First-principles data

According to GGA-PBEsol, Pb4SiGe3 [P3m1, No. 156] (ε_biax = -0.75% in the (10-10) plane) (remark: without LO-TO splitting) has an ω_max(Γ) of 327 cm⁻¹.
According to PET-OMAD-S (machine-learned potential), Ti2TaNbCu8 [C2/m, No. 12] (ε_biax = +2% in the (010) plane) (remark: without LO-TO splitting) has an ω_max(Γ) of 304 cm⁻¹.
At the GGA-PBEsol level, Sc2C (discandium carbide) [Fd-3m, No. 227] (remark: without LO-TO splitting) shows an ω_max(Γ) of 600 cm⁻¹.
At the r²SCAN level, Hg3Pb2Se5 [R3m] (remark: without LO-TO splitting) shows an ω_max(Γ) of 172 cm⁻¹.
At the r2SCAN+D3(BJ) level, CdSbO2F [P21/m, No. 11] (ε_biax = -0.5% in the (100) plane) (remark: without LO-TO splitting) shows an ω_max(Γ) of 678 cm⁻¹.
According to GGA-PBEsol, YBiO3 [R-3] (remark: without LO-TO splitting) has an ω_max(Γ) of 546 cm⁻¹.
According to GGA-PBEsol, YAsTe [P4/nmm, No. 129] (under an applied pressure of 4.5 GPa) (remark: without LO-TO splitting) has an ω_max(Γ) of 215 cm⁻¹.
According to MACE-MPA-0+D3(BJ) (machine-learned potential), Sr3Ca5As4 [C2] (+2.25% shear strain between [010] and [001]) (remark: without LO-TO splitting) has an ω_max(Γ) of 205 cm⁻¹.
According to LDA, TiAl2Si [I4/mmm, No. 139] (remark: without LO-TO splitting) has an ω_max(Γ) of 394 cm⁻¹.
According to GGA-PBEsol, Cu2HgSnSe2Te2 [Fmm2, No. 42] (+1% [010] uniaxial strain) (remark: without LO-TO splitting) has an ω_max(Γ) of 202 cm⁻¹.
According to r²SCAN, LuBS3 [C2/m, No. 12] (remark: without LO-TO splitting) has an ω_max(Γ) of 684 cm⁻¹.
According to GGA-PBEsol, Hf3Cu2Zn [P4/mmm] (remark: without LO-TO splitting) has an ω_max(Γ) of 171 cm⁻¹.
At the r²SCAN level, D03-ordered triiron aluminide (remark: without LO-TO splitting) shows an ω_max(Γ) of 354 cm⁻¹.
According to HSE06, PdPt2Bi2 [R-3m] (+1% biaxial strain in the (0001) plane) (remark: without LO-TO splitting) has an ω_max(Γ) of 165 cm⁻¹.
According to PET-OMAD-S+D3(BJ) (machine-learned potential), AsPO2F6 [P-1, No. 2] (remark: without LO-TO splitting) has an ω_max(Γ) of 1167 cm⁻¹.
At the r²SCAN level, Ir2Ni [P-3m1] (-1% uniaxial strain along [11-20]) (remark: without LO-TO splitting) shows an ω_max(Γ) of 264 cm⁻¹.
At the rVV10 level, InGaSSe [R3m] (remark: without LO-TO splitting) shows an ω_max(Γ) of 289 cm⁻¹.
According to r2SCAN+D3(BJ), Hg2AsI2 [P-1, No. 2] (under an applied pressure of 6 GPa) (remark: without LO-TO splitting) has an ω_max(Γ) of 264 cm⁻¹.
At the r²SCAN level, CaFe2Al3 [P4/mmm, No. 123] ([110]–[001] shear strain: +2.25%) (remark: without LO-TO splitting) shows an ω_max(Γ) of 365 cm⁻¹.
According to r²SCAN, Cd3Zn2S4Se [R3m, No. 160] (remark: without LO-TO splitting) has an ω_max(Γ) of 333 cm⁻¹.
At the r²SCAN level, In4S4TeSe [Imm2, No. 44] ([010]–[001] shear strain: +3%) (remark: without LO-TO splitting) shows an ω_max(Γ) of 346 cm⁻¹.
At the HSE06 level, V7Pt [I4/mmm, No. 139] (remark: without LO-TO splitting) shows an ω_max(Γ) of 340 cm⁻¹.
At the HSE06 level, CoAlSi [P21/m, No. 11] (under an applied pressure of 9 GPa) (remark: without LO-TO splitting) shows an ω_max(Γ) of 500 cm⁻¹.
At the rVV10 level, InHBr2 [P63/mmc, No. 194] (remark: without LO-TO splitting) shows an ω_max(Γ) of 868 cm⁻¹.